Computed values

Calculations on a C–Nb defect pair (C$_\text{O}$–Nb$_\text{Zr}$) in m-zirconium oxide (charge -2, spin 1/2, on the O site with 4 Zr at a mean 2.21 Å, about C1 symmetry, nucleus: Zr with 6 O at 2.08 to 2.30 Å and 1 C at 2.15 Å, 3.3 Å from the atom with the most spin) with PBEsol on HSE06 geometries (remark: hardly checked against measurements for such a metal; the isotropic part lacks core polarization) yield an anisotropic component (A∥ − A$_{iso}$)/2 of the ⁹¹Zr hyperfine tensor of 0.37 MHz.
Calculations on a Mn-for-Hf substitution in ordered Hf$_{0.5}$Zr$_{0.5}$O$_2$ [Pc, no. 7] (polar orthorhombic phase, Hf and Zr in alternate (001) planes, charge 0, spin 3/2, about C1 symmetry, nucleus: Zr with 7 O at 2.03 to 2.31 Å, 3.38 Å from the atom with the most spin) with HSE06 (remark: hardly checked against measurements for such a metal; the isotropic part lacks core polarization) yield an anisotropic component (A∥ − A$_{iso}$)/2 of the ⁹¹Zr hyperfine tensor of -0.38 MHz.